{"compound": "hexagonal La2O3", "space_group": "P-3m1", "system": "Sn on La's site, charge 0, spin 1/2, about C3v symmetry, nucleus: O with 5 La at 2.42 to 2.83 Å, 3.21 Å from the atom with the most spin, mean of 3 alike", "method": "r²SCAN on HSE06 geometries", "remark": "this charge is never the stable one; in a test radical the isotropic part was over 25% off the all-electron value", "isotropic ¹⁷O hyperfine coupling a [MHz]": -14.6, "axial ¹⁷O hyperfine coupling b (A∥ = a + 2b) [MHz]": -4.65}
{"compound": "amorphous oxide with a metal composition of In:Ga:Zn = 3:1:1", "system": "O atom (bonded to 3 In at 2.06 to 2.21 Å), defect-free, quenched sample 8", "method": "DFT (r2SCAN)", "remark": "such values missed their lab check; a learned potential made the glass", "quadrupole coupling C_Q of ¹⁷O [MHz]": 3.38, "field-gradient asymmetry η": 0.85}
{"compound": "amorphous oxide with a metal composition of In:Ga:Zn = 1:4:1", "system": "Ga atom (bonded to 4 O; to 5 O without the defect; 2.23 Å from the defect) at an O vacancy (charge +2; the missing O was bonded to 1 In and 3 Ga; nearest metals Ga at 2.1 Å, Ga at 2.2 Å, Ga at 2.3 Å, In at 2.5 Å and Ga at 3.1 Å)", "method": "HSE06 on r²SCAN geometries", "remark": "such values missed their lab check; a learned potential made the glass; includes a lasting rearrangement of the glass", "quadrupole coupling C_Q of ⁷¹Ga [MHz]": 12.0}
{"compound": "an O dangling bond (backed by two Hf) near the interface of amorphous HfO2 on monolayer WS2", "system": "1.2 Å into the amorphous HfO2 from interface 1, total charge 0, reaction: O-H + H′2 → O-H′ + HH′", "method": "r²SCAN+rVV10 + transition-state theory with a kT/h prefactor", "remark": "one path at one site in one model; not checked against measurements", "log10 of the zero-point-corrected forward rate per second (at 125 °C)": -3.0, "log10 of the zero-point-corrected forward rate per second (at 400 °C)": 3.8, "log10 of the zero-point-corrected reverse rate per second (at 125 °C)": -3.0, "log10 of the zero-point-corrected reverse rate per second (at 400 °C)": 3.8}
{"compound": "(10-10) surface of β-Si3N4 terminated by NH2 (4.5 nm⁻²) and NH (4.5 nm⁻²)", "system": "etch step (*N)3Si(NH2) + HCl(g) → (*N)2SiCl(NH2) + *NH (HCl breaking the Si-N back bond), 1.32 nm² cell", "method": "r²SCAN+rVV10", "remark": "the saddle covers only a later part of the step; so low a frequency is only rough", "lower bound on the transition state's imaginary frequency [cm-1]": 97}
{"compound": "a-GaZnO (Ga:Zn = 2:1)", "system": "H atom (of a hydroxyl; nearest O at 0.974 and 1.95 Å; its O has Zn at 1.91 Å (which has 4 O), Ga at 2.03 Å (5 O)) at interstitial H (charge +1; as a hydroxyl; nearest metals Zn at 2.4 Å, Zn at 2.5 Å, Ga at 2.6 Å, Zn at 2.7 Å and Ga at 3.0 Å)", "method": "LAK on r²SCAN geometries", "remark": "such values missed their lab check, which had only other elements; a learned potential made the glass; includes a lasting rearrangement of the glass", "quadrupole coupling C_Q of ²H [MHz]": 0.262, "field-gradient asymmetry η": 0.06}
{"compound": "bixbyite In2O3", "space_group": "Ia-3, #206", "system": "Ti_{In}-Zn_{In}, charge 0, on the In site with 6 O at 2.18 Å and the In site with 6 O at 2.13 to 2.23 Å, atom: O with 1 Ti at 1.86 Å and 2 In at 2.15 to 2.26 Å, 1.9 Å from the defect", "method": "r²SCAN ΔSCF", "remark": "such values missed their lab check", "core-level O 1s binding-energy shift (relative to the perfect crystal) [eV]": -0.19, "initial-state part of the O 1s shift (relative to the perfect crystal) [eV]": -0.08, "final-state (screening) part of the O 1s shift (relative to the perfect crystal) [eV]": -0.11}
{"compound": "amorphous HfO2 between Ti3AlC(001) electrodes", "system": "Al atom (bonded to 1 F at 1.95 Å and 8 Ti at 2.72 to 3.19 Å; bonded to the added F; in the electrode's outer plane) at F on O's site (1.8 Å into the amorphous HfO2 from the electrode's outer plane) in a stack", "method": "r²SCAN ΔSCF", "remark": "atoms' shifts narrowly missed their lab check; one small model of the interface; the stack's own moments are left out", "core-level Al 2p binding energy (from the Fermi level, calibrated to one measured line) [eV]": 72.96}
{"compound": "Ti2AlN", "space_group": "P63/mmc", "system": "C trapped at a vacancy of N, C next to 6 Ti", "method": "r²SCAN+rVV10 on rescaled r²SCAN geometries", "remark": "not checked against measurements; the lowest interstitial has a host atom off its site, which may take a high barrier to reach; in the undisturbed crystal it would dissolve less, bind to vacancies more strongly and perhaps move faster", "binding energy of interstitial C to the vacancy (positive if they attract, without zero-point energy) [eV]": 3.67, "binding energy of interstitial C to the vacancy (positive if they attract, with zero-point energy from r2SCAN) [eV]": 3.67}
{"compound": "unsupported (101) nanosheet comprising 8 cationic layers of orthorhombic Pca21-HfO2", "system": "polar axis c, with 2 × (F⁻ added on the positive face and O replaced by F on the negative face) per 36 Å² cell", "method": "LDA on r²SCAN+rVV10 geometries", "remark": "not checked against measurements; it may have no barrier to the lower form; only metastable", "vacuum level at the polarization's positive face minus that at its negative face [eV]": 0.49}
{"compound": "the reactant complex of the gas-phase ligand exchange GeH(CH3)3 + Al(CH3)3 → Ge(CH3)4 + AlH(CH3)2", "system": "singlet", "method": "PBE0-D3(BJ)//ωB97X-D3(BJ)", "remark": "not checked against measurements", "enthalpy at 298 K relative to the separated reactants [kJ/mol]": -32.1}
{"compound": "aqueous cleavage of the Si-N bond of Si(SiH3)3-NHSiH3 (a cluster model of silicon-rich nitride) by F⁻", "system": "3 further explicit waters, etchant at 1 mol/L, associative path", "method": "PBE0-D3(BJ)/SMD//B3LYP-D4", "remark": "this method missed its lab check; the vibrations don't confirm a saddle; ωB97M-V's Si-N barriers are far below those from measured etch rates", "Gibbs energy barrier at 25 °C (largest rise from the reactants or any minimum reached first) [kJ/mol]": 80.9, "log10 of the Eyring rate per bond in s⁻¹ (25 °C, 1 mol/L of etchant)": -1.4}
{"compound": "Ru(CH3)F4 on Al/Ru-terminated RuAl(110)", "method": "rev-vdW-DF2", "remark": "this method missed its lab check; some starts fell apart, so it may be short-lived", "formation energy (against Ru(s), CH4(g), HF(g) and H2(g)) [eV]": -0.45}
{"compound": "rock salt AlN with Be on 4.17% of the cation sites and Si on 4.17% of the cation sites", "system": "stress-free, one quasi-random Al44Be2Si2N48 cell", "method": "HSE06 on r²SCAN+rVV10 geometries", "remark": "the same calculation in r2SCAN+rVV10 missed its lab check", "energy relative to the wurtzite phase [meV per formula unit]": 340.5}
{"compound": "the reaction SiCl4* → SiCl3* + Cl* on Mo(111)", "method": "rev-vdW-DF2", "remark": "this method missed its lab check; it probably has a faster way to split; no saddle, as the path falls straight to the products; a reactant or product has no intact minimum; further bonds break past the saddle", "energy of the proposed path's top relative to the gas-phase reactant [eV]": -0.99}
{"compound": "Ru_6 cluster on monolayer MoTe2", "system": "lowest form found, unreacted with the surface", "method": "HSE06+D3(BJ)//r²SCAN+rVV10", "remark": "the same calculation in r2SCAN+rVV10 missed its lab check; an atom lies within the surface; includes the cost of raising sunken adatoms to the surface; rests on an intact structure that is metastable against reacting with the surface; the program warned about an electronic state; its magnetic state differs between methods", "binding energy per atom against isolated adatoms (positive if bound) [eV]": -0.42}